Computed values

| Formula | Space group | Case | Method | Remark | Spin population summed over all N atoms [electrons] | Spin population summed over all O atoms [electrons] | Spin population summed over all Si atoms [electrons] |
|---|---|---|---|---|---|---|---|
| beta-Si3N4 | P63/m, No. 176 | complex of O on the N site and a vacancy on the N sublattice, charge +1, spin 1/2, on the N site with 3 Si at a mean 1.73 Å and the N site with 3 Si at a mean 1.74 Å, about Cs symmetry | PBEsol on HSE06 geometries | this charge is never the stable one | 0.33 | 0.04 | 0.64 |